Computed values

Task: estimate the PET-OMat-S (machine-learned potential) result for HfN₄TiZr₂ in P4mm.
Answer: mean atomic volume 11.5 Å^3/atom

Q: What does DFT (r2SCAN) give for the (010) surface plane of Ge₂NiPt in P2₁/m (5.4 Å thick)?
A: The DOS within ~0.2 eV of EF is 0.522 states/eV per atom.

Task: estimate the DFT (r2SCAN) result for a sheet of Ta5Se2.
Answer: DOS within ~0.4 eV of EF 0.594 states/eV per atom

Task: estimate the AM05 result for a neutral missing Se atom (VSe) in Al₂CuSe₄ in P-42m (28 atoms/cell).
Answer: DOS within ~0.4 eV of EF 0.465 states/eV per atom

Q: What does DFT (r2SCAN) give for Pt₂Sn₃ in P6₃/mmc?
A: The DOS within ~0.4 eV of EF is 0.309 states/eV per atom.

Q: What does MACE-MPA-0+D3(BJ) (machine-learned potential) give for Br incorporated on the S sublattice (BrS) in HgMgS₂ in I-42d (1 of 16 replaced)?
A: The substitution energy E_sub is -0.37 eV.

Q: What does DFT-PBEsol give for a film with its surfaces parallel to the (001) planes of Pt₄Ti (ca. 14 Å thick, in the ordered crystal's own setting, outermost Pt sites occupied by Ni)?
A: The average nearest-neighbor distance is 2.566 Å, the out-of-plane distance between the outermost atoms is 11.94 Å and the substituent–host nearest-neighbor distance in the film is 2.441 Å.

Q: What does r2SCAN+rVV10 give for a neutral O vacancy (next to 1 Hf and 1 Mn) in Ba3Hf2MnO9 in P-3m1 (30-atom cell, from the pure elements) (remark: doubtful: it includes the strain energy of another functional's geometry)?
A: The E_form is 4.71 eV.

Q: What does hybrid DFT (HSE06) give for the (0001) surface plane of BMg₃N₃ in P6₃/m (11.2 Å thick)?
A: The EA is 2.44 eV.

Task: estimate the DFT-PBEsol result for the (100) surface plane of In₃N₂P in Imm2 (7.4 Å thick).
Answer: surface energy σ 0.93 J/m^2

Task: estimate the OFR2 result for GaGeLaZn₂ in Imm2 (remark: doubtful: it includes the strain energy of another functional's geometry).
Answer: formation energy per atom -0.52 eV/atom

Q: What does DFT-PBEsol give for a neutral missing Fe atom (VFe) (site 1 of 3) in AlFe₃N₄ in R3m (32 atoms/cell) (remark: doubtful)?
A: The cell spin magnetic moment is 0.001 μB.

Q: What does r2SCAN+D3(BJ) give for a neutral vanadium antisite on the Hf site (site 1 of 3) in Hf₃S₁₀TaV in P3m1 (45 atoms/cell)?
A: The DOS within ~0.4 eV of EF is 0.337 states/eV per atom, the spin polarization near EF is 60.12 % and the highest spin moment of any atom is 1.276 μB.

Task: estimate the hybrid DFT (HSE06) result for Si₄Sn₃ in C2/m.
Answer: DOS within ~0.4 eV of EF 0.022 states/eV per atom

Task: estimate the DFT-PBEsol result for the (11-20) surface plane of Au₂CTi₂ in R-3m (10.6 Å thick).
Answer: calculated band-gap energy 0.00 eV

Task: estimate the hybrid DFT (HSE06) result for the (10-10) surface plane of D019 Ni₃Sn (4.5 Å thick).
Answer: vacuum work function 4.52 eV